## InGa5Sb6 (P1), Pb substituting for In, 1 in 4
SOGGA11 results
remark: doubtful: it includes the strain energy of another functional's geometry
ΔE_sub: 0.8 eV

## Ti3CN2(100) surface (No. 129), 9.0 Å thick film
BEEF-vdW results
electron work function: 3.6 eV

## IrLaSr (No. 156), gadolinium at the lanthanum position (Gd_La), 1 out of 9
mBEEF results
remark: doubtful: it includes the strain energy of another functional's geometry
ΔE_sub: 0.4 eV

## Sn2Pb2SeTe3 (No. 1), chlorine at the selenium position (Cl_Se), 1 out of 4
PBEsol results
remark: doubtful
ΔE_sub: -0.2 eV

## SnAg(100) surface (No. 87), 15.9 Å thick film
LDA results
remark: doubtful: it includes the strain energy of another functional's geometry
E_surf: 0.8 J/m2

## VRbOBr4 (No. 5), neutral interstitial hydrogen (H_i), 28 atoms per supercell
rVV10 results
remark: doubtful: differences from other cells or methods may come from unequal k-meshes, smearings or other settings
maximum local spin moment: 0.674 μB

## RbBaBr3 (Pmmn), (100) surface, 12.2 Å film
HSE12s results
theoretical band gap: 5.1 eV

## BiSBr (bismuth sulfobromide) (No. 11), 2D slab, 5L
LDA results
E_vac − E_VBM: 6.8 eV

## GaInTe2 (No. 156), 2D slab, 2L
HSE06+D3 results
theoretical band gap: 1.6 eV

## HgLiCsSe2 (No. 12), neutral vacancy on the selenium sublattice (V_Se), 30 atoms per supercell
r2SCAN results
theoretical maximum bandgap in the neighbourhood of the Fermi energy: 2.097 eV
theoretical HOMO-LUMO energy gap ΔE_HL: 2.097 eV

## Sc3As2S(10-10) surface (No. 164), 13.1 Å thick film
PBEsol results
E_surf: 2.0 J/m2

## Mg2SbPO6 (Cmcm)
MACE-MPA-0 (machine-learned potential) results
bulk modulus B: 80 GPa

## Ga2ZnSr (No. 63)
PBEsol results
volume per atom: 21 Å3/atom

## BiGaSnTe (R3m)
OFR2 results
DOS within ~0.2 eV of E_F: 0.076 states/eV per atom

## HfSnS2Te2 (P-3m1)
r2SCAN results
remark: doubtful
DOS within ~0.4 eV of E_F: 0.181 states/eV per atom

## NiPd2, slab cut parallel to the (001) plane, slab thickness ca. 12 Å, Miller indices {110} in the underlying cubic lattice, Pt substitution at the outermost Pd positions
mBEEF results
DOS within ~0.2 eV of E_F: 0.954 states/eV per atom
degree of spin polarisation around E_F: -56.38 %
maximum local spin moment: 1.132 μB